| Compound | Space group | System | Method | Remark | Result |
|---|---|---|---|---|---|
| Ni2Al3 | P-3m1, trigonal | iodine diffusing interstitially, at rest I takes a site of Al and pushes that atom out, in the fastest direction, along [001] | RPBE + harmonic transition-state theory on rescaled r²SCAN geometries and vibrations | not checked against measurements; the lowest interstitial has a host atom off its site, which may take a high barrier to reach; in the undisturbed crystal it would dissolve less, bind to vacancies much more strongly and perhaps move faster; one saddle of the network is mostly a move of host atoms, with an assumed prefactor; most of the impurity would be trapped at vacancies, so a measured diffusivity would be lower; reaching this path from the most stable site may cost more | log10 of the diffusivity in m²/s (100 °C) -22.6; log10 of the diffusivity in m²/s (400 °C) -15.8; log10 of the diffusivity in m²/s (800 °C) -12.6; activation energy of diffusion (Arrhenius slope at 400 °C) 1.13 eV; log10 of the diffusion prefactor D0 in m²/s (400 °C) -7.3 |
| MgO | Fm-3m, cubic | point defect C(i), charge +4, no free-carrier scattering, 1e20 defects/cm³ | HSE06 (partly with r²SCAN force constants) + T-matrix and Boltzmann transport | the same calculation in r2SCAN missed its lab check on dopants that give free carriers; the defect's scattering is probably a little low | reduction of the lattice thermal conductivity at 300 K 39 %; added thermal resistivity at 300 K 12 m K/kW |
| [Sn(C10H12N2O8)]2− in water | - | roughly trigonal prismatic, singlet, ligand bound by 2 amine N and 4 carboxyl O; ligand, in any protonation state: ethylenediaminetetraacetate | B3LYP-D4/C-PCM with no outer waters | - | highest harmonic wavenumber 3135 cm-1 |
| α-cristobalite SiO2(101) surface with a single-silanol density of 4.9 nm⁻² | - | reaction O-H* + Co(iPr-amd)2 → O-Co(iPr-amd)* + HiPr-amd (first ligand exchange; iPr-amd = N,N'-diisopropylacetamidinato), 1.63 nm² cell | ωB97M-V//r²SCAN+rVV10 | r2SCAN+rVV10 missed its lab check on barriers; a spin crossing wasn't calculated; its electronic state is in doubt | activation barrier (from the adsorbed state) -0.06 eV |
| an O vacancy with added N near the interface of amorphous Al2O3 on bixbyite In2O3(001) | - | 2.4 Å into the bixbyite In2O3 from interface 1 | TASK | one site in one model; shallow levels aren't counted; the passivant doesn't stay bonded at the defect; the defect moves or rebonds away from this site; includes a wider rearrangement of the stack; a more oxidized form may be more stable | stable charge with the Fermi level at the VBM of bixbyite In2O3 5 e |
| the reaction Rh(EtCp)(chd)* + O* → Rh(chd)* + cyclo[C(CH2CH3)(O)CHCHCHCH]* on Rh(211) precovered with 7.9 O per nm² | - | 1.78 nm² cell, chd: 1,3-cyclohexadiene | optB88-vdW//rev-vdW-DF2 | the same calculation in rev-vdW-DF2 missed its lab check on clean surfaces' barriers; the layer rearranges into a higher form than its reference, and a lower one may exist; an adsorbate's ring lies on the surface, and has nearly left its metal; the surface itself rearranges; DFT didn't follow the whole path | activation barrier from the separately adsorbed reactants 1.48 eV |
| hexagonal BN | - | Al(B)-Al(B) complex, at the measured lattice, charge +1, spin 1/2, about C2 symmetry, nucleus: N with 1 B at 1.41 Å and 2 Al at 1.80 Å, with the most spin | PBEsol on HSE06 geometries | - | isotropic ¹⁴N hyperfine coupling a 11.8 MHz; axial ¹⁴N hyperfine coupling b (A∥ = a + 2b) 26.5 MHz; quadrupole coupling eQVzz/h of ¹⁴N 2.91 MHz; net spin on the atom (in its Voronoi cell) 0.525 electrons |
| zinc blende GaP | - | point defect Mo(Ga), net spin 2 μB at charge +1 and 1 μB at charge 0 | HISS | such values missed their lab check | relaxation energy (charge +1, from the geometry of charge 0) 0.10 eV; Huang Rhys factor (charge +1, from the geometry of charge 0) 3.6; effective phonon energy (charge +1, along the +1/0 configuration coordinate) 24 meV; relaxation energy (charge 0, from the geometry of charge +1) 0.10 eV; Huang Rhys factor (charge 0, from the geometry of charge +1) 3.5; effective phonon energy (charge 0, along the +1/0 configuration coordinate) 25 meV |
| WO3 (amorphous) | - | reaction W-O + HBr → W-Br + H-O of one molecule with one W-O bond, at the bond with the lowest transition state found | PBE0-D3(BJ) on r²SCAN+rVV10 geometries | barely checked against measurements; a learned potential made the glass; its cells are open ones, with large voids; probably about 0.2 eV too low, to judge by coupled cluster on molecules; the search is unsure in glasses with a metal; the molecule may have easier ways to react; the attacked bond doesn't fully break | activation barrier (from the molecule's lowest state beside the bond) 0.39 eV |
| SiO2 on the polar faces of GaN | - | added Si atom (bonded to 3 N at 1.77 to 1.81 Å; 0.8 Å into the GaN from the interface at the Ga face (0001) of GaN) at a Ga dangling bond (backed by three N) with Si in place of the Ga (charge +1; spin moment 1 μB; 0.8 Å into the GaN from the interface at the Ga face (0001) of GaN) in a stack | HSE06 ΔSCF | atoms' shifts narrowly missed their lab check; one small model of the interface; the mean of any spin-split line; the frozen core made Si's shifts 12% too large in test molecules; includes this model's interface dipole | core-level Si 2p binding-energy shift (relative to the mean line inside the amorphous SiO2 without the defect) -0.63 eV |
| the reaction CH2NCCH* → CHCN* + CH2* on Al/Cu-terminated η2-CuAl(001) (axes b < c < a) | - | - | harmonic transition-state theory on r²SCAN+rVV10//rev-vdW-DF2 | the same calculation in rev-vdW-DF2 missed its lab check on barriers | log10 of the forward rate constant in s⁻¹ (200 °C) 1.5; log10 of the forward rate constant in s⁻¹ (300 °C) 3.8; log10 of the forward rate constant in s⁻¹ (400 °C) 5.4; log10 of the backward rate constant in s⁻¹ (300 °C, per site at unit coverages) -0.4; log10 of the reaction probability per collision from the gas (300 °C) 0.0 |
| a single Al adatom at an A step (with a square microfacet) of Ti(0001) | - | - | transition-state theory on PBEsol | the same calculation in r2SCAN+rVV10 missed its lab check on barriers | rate per path of hopping on the terrace (25 °C) 4.9e+10 s⁻¹; rate per path of hopping on the terrace (100 °C) 1.2e+11 s⁻¹ |
| monoclinic β-Ga2O3 (C2/m) with 1.67% of the Ga atoms replaced by Pb (6.3×10²⁰ cm⁻³) | - | periodic array of neutral dopants, site beside 6 O, at the undoped r2SCAN lattice, site symmetry m, no spin-orbit coupling | r²SCAN | not checked against measurements; another form is close in energy, and other methods may prefer it; the conduction band edge is ill-defined | shift on doping of the lowest level into which the conduction band edge splits (minority spin) -0.472 eV; spectral weight of the lowest level into which the conduction band edge splits (minority spin) 56 %; shift on doping of the second-lowest level into which the conduction band edge splits (minority spin) 0.469 eV; spectral weight of the second-lowest level into which the conduction band edge splits (minority spin) 43 % |
| gas-phase reaction Mo(NH2)Cl3 + NH3 → Mo(NH2)2Cl2 + HCl | - | - | collision-limit rate theory on CCSD(T)//ωB97X-D3(BJ) | the same calculation in ωB97M-V missed its lab check on rates; no saddle was found, and the real rate may be far lower; the pair may be trapped as a complex | log10 of an upper bound on the rate constant in cm³ molecule⁻¹ s⁻¹ (100 °C, high-pressure limit) -17.0; log10 of an upper bound on the rate constant in cm³ molecule⁻¹ s⁻¹ (200 °C, high-pressure limit) -15.4; log10 of an upper bound on the rate constant in cm³ molecule⁻¹ s⁻¹ (300 °C, high-pressure limit) -14.3; log10 of an upper bound on the rate constant in cm³ molecule⁻¹ s⁻¹ (400 °C, high-pressure limit) -13.5 |
| the reaction MoO2Br2* → MoOBr2* + O* on Mo(321) precovered with 16.2 B per nm² | - | 1.11 nm² cell | harmonic transition-state theory on r²SCAN+rVV10//rev-vdW-DF2 | the same calculation in rev-vdW-DF2 missed its lab check on clean surfaces' barriers; it may split as it lands; the barrier may be too high, as the path starts above the reactants' lowest state; the surface itself rearranges; the layer rearranges into a higher form than its reference, and a lower one may exist; the search may have missed a lower arrangement of the layer; a lower path, on which other bonds change too, may exist; may be too fast, as any rise to the separated fragments isn't counted; further bonds break past the saddle | log10 of the forward rate constant in s⁻¹ (200 °C) 4.3; log10 of the forward rate constant in s⁻¹ (300 °C) 5.9; log10 of the forward rate constant in s⁻¹ (400 °C) 7.1 |
| Ni4 cluster adsorbed on clean TiC(100) | - | lowest heaped or upright form | r²SCAN+rVV10 | - | shortest Ni-Ni distance within the cluster 2.28 Å; shortest distance to a surface C atom 1.86 Å; net Bader charge on the cluster 0.19 e; net Hirshfeld spin moment on the cluster 2.5 μB; adhesion energy against the free cluster frozen in this shape (positive if bound) 7.38 eV |
| aminated m-HfO2(001) carrying 3.8 μ2-NH2 and 3.8 μ2-OH per nm² | - | band of the rock of NH2 bonded to two Hf (2 modes per cell) at the reacting site after the step N-H* + HfCl4 → N-HfCl3* + HCl, 1.1 nm² cell | GGA-PBEsol | not checked against measurements; the product may have lower forms; less sure, as it couples to atoms that were held; rough, from few k-points | infrared intensity (per cell, summed over both in-plane directions) 130 km/mol |
| alpha-Al2O3 | - | Si(Al)-V(Al) complex, charge -1, spin 1/2, about C1 symmetry, nucleus: Si with 6 O at 1.75 to 1.88 Å, part of the defect, 7.92 Å from the atom with the most spin | DD-PBE0 on HSE06 geometries | - | net spin on the atom (in its Voronoi cell) 0.000 electrons |
| diamond-cubic Ge | Fd-3m | Al on Ge's site next to Sb on Ge's site, in its lowest form at each charge | DD-r²SCAN | - | relaxation volume (charge 0) 13.6 Å³; slope of the formation energy with tensile biaxial strain in the (001) plane (charge 0) -82 meV/%; slope of the formation energy with tensile strain under uniaxial stress along [110] (charge 0, minimum over orientations) -42 meV/%; slope of the formation energy with tensile strain under uniaxial stress along [110] (charge 0, maximum over orientations) -38 meV/% |
| hydroxylated monoclinic ZrO2(-111), with 4.5 bridging OH per nm² | - | surface O atom (bonded to 3 Zr, and to Si of the adsorbate; 1.0 Å below the adsorbate-free surface's top heavy atom) beside intact adsorbed trisilylamine, coverage 0.75 per nm² | HSE06 ΔSCF on r²SCAN+rVV10 geometries | its lab check passed, but had no case like this | core-level O 1s binding energy (from the vacuum level of the adsorbate-free surface, calibrated to one measured line) 534.97 eV; core-level O 1s binding-energy shift (relative to the substrate's own line) 0.33 eV |
| single Ga adatom on a MoTe2 monolayer | - | - | transition-state theory on PBEsol with r²SCAN+rVV10's prefactor | the same calculation in r2SCAN+rVV10 missed its lab check on barriers | rate per path of hopping in the easiest direction (25 °C) 1.3e+09 s⁻¹; rate per path of hopping in the easiest direction (100 °C) 6.9e+09 s⁻¹; rate per path of hopping in the easiest direction (250 °C) 4.5e+10 s⁻¹; rate per path of hopping in the easiest direction (400 °C) 1.3e+11 s⁻¹ |
| acetic acid adsorbed on GaAs(100)-(2×2), ending in As-S pairs | - | coverage 0.78 per nm², intact | r²SCAN+rVV10 | - | shortest hydrogen bond (O-H···S, from the adsorbate's H to the acceptor) 2.28 Å; largest change in C-O bond length on adsorption -0.027 Å; largest change in O-H bond length on adsorption 0.017 Å; largest change in C-C bond length on adsorption -0.004 Å |
| TaSi2 | P6222, hexagonal | solute Sb atoms, rich limits set by the pure elements or spontaneous vacancies, ignoring other compounds | r²SCAN | this method missed its lab check | equilibrium activation energy of diffusion by Si vacancies, from its most stable site (Ta-rich) 1.83 eV; equilibrium activation energy of diffusion by Si vacancies, from its most stable site (Si-rich) 2.52 eV |
| amorphous In-Ga-Zn oxide (In:Ga:Zn = 1:4:1) | - | In atom (bonded to 5 O; 3.93 Å from the defect) at an O vacancy (charge +2; the missing O was bonded to 2 Ga and 1 Zn; nearest metals Ga at 2.3 Å, Zn at 2.4 Å, Ga at 2.6 Å, Ga at 3.5 Å and Ga at 3.6 Å) | r²SCAN | such values missed their lab check, which had only other elements; a learned potential made the glass | quadrupole coupling C_Q of ¹¹⁵In -218 MHz; field-gradient asymmetry η 0.44 |
| (100) 180° domain wall in orthorhombic Pca21 Zr0.75Hf0.25O2 | - | with the tetragonal pattern reversed and the polar layers in register, cations ordered with one Hf in each 12-atom cell | LDA on r²SCAN+rVV10 geometries | not checked against measurements; the functionals may have ended in unlike forms of the wall | wall energy 231.5 mJ/m² |
| surface-chlorinated rutile-type TiO2(110) with Cl areal densities of 2.6 nm⁻² (terminal) and 2.6 nm⁻² (bridging) | - | etch step *TiCl2 + *O + HF(g) + HF(g) → *TiCl2-F + *O-H + HF(g), where F is shared with Ti (HF splitting its H-F bond over TiCl2 and O, with a second HF as the proton's relay), at a site where one Ti atom starts bonded to O at 1.83, O at 1.84, O at 1.96, O at 2.01, Cl at 2.47, Cl at 2.50 Å, 1.15 nm² cell | r²SCAN+rVV10 | includes the strain of a crowded layer; other bonds change too; sensitive to the slab's thickness; the product isn't quite the equation's | zero-point correction to the reaction energy (from the separated reactants to the separated products) 0.14 eV |
| HfZrO4 | Pc | F on O's site next to La on Zr's site, polar orthorhombic phase, Hf and Zr in alternate (001) planes, charge +1, spin 1/2, on the O site with 2 Hf and 1 Zr at a mean 2.11 Å, about C1 symmetry, nucleus: La with 7 O at 2.29 to 2.94 Å and 1 F at 2.47 Å, part of the defect, 2.32 Å from the atom with the most spin | r²SCAN on HSE06 geometries | a lower, rearranged state exists; the isotropic part lacks core polarization | isotropic ¹³⁹La hyperfine coupling a 114 MHz; axial ¹³⁹La hyperfine coupling b (A∥ = a + 2b) 51.6 MHz |
| hydrogen-doped c-SrTiO3 (Pm-3m) (H on 2.08% of O sites, 1.0×10²¹ H atoms per cm³) | - | periodic array of neutral dopants, at the undoped r2SCAN lattice, no spin-orbit coupling | LAK on r²SCAN geometries | not checked against measurements | shift on doping of the lowest level into which the valence band edge splits -0.247 eV; spectral weight of the lowest level into which the valence band edge splits 15 %; shift on doping of the second-lowest level into which the valence band edge splits -0.057 eV; spectral weight of the second-lowest level into which the valence band edge splits 46 %; shift on doping of the third-lowest level into which the valence band edge splits -0.001 eV; spectral weight of the third-lowest level into which the valence band edge splits 33 % |
| Pd | Fm-3m | in shear on (111) along [-1-12], other stresses relaxed | r²SCAN | a lower, probably false magnetic state was set aside; past the first instability in r2SCAN | distance between the Pd-Pd neighbours that the load stretches most (at 23.6% shear strain) 3.052 Å; distance between the Pd-Pd neighbours that the load stretches most (at 24.5% shear strain) 3.066 Å; distance between the Pd-Pd neighbours that the load stretches most (at 25.4% shear strain) 3.080 Å; distance between the Pd-Pd neighbours that the load stretches most (at 26.2% shear strain) 3.094 Å; distance between the Pd-Pd neighbours that the load stretches most (at 28% shear strain) 3.123 Å; distance between the Pd-Pd neighbours that the load stretches most (at 31.5% shear strain) 3.180 Å |
| amorphous InGaZnO_x (In/Ga/Zn molar ratio 1/2/1) | - | O atom (bonded to 1 In, 2 Ga and 1 Zn at 1.89 to 2.16 Å), defect-free, quenched sample 6 | r²SCAN with semicore states | such values missed their lab check; a learned potential made the glass | quadrupole coupling C_Q of ¹⁷O -2.66 MHz |
| cubic SrTiO3 (Pm-3m) with Y on 12.5% of the Sr sites (2.1×10²¹ cm⁻³) | - | periodic array of neutral dopants, at the undoped r2SCAN lattice, no spin-orbit coupling | TASK on r²SCAN geometries | not checked against measurements; forms that distort the whole host were lower | Fermi level above the conduction band edge 0.212 eV |
| self-adatom on Ir(211) precovered with 3.7 O atoms nm⁻² | - | 1.09 nm² cell | r²SCAN+rVV10//rev-vdW-DF2 | the same calculation in rev-vdW-DF2 missed its lab check on clean surfaces | formation energy (against Ir(s)) 0.66 eV; change in adsorption energy from the clean surface (positive if weaker) 0.15 eV |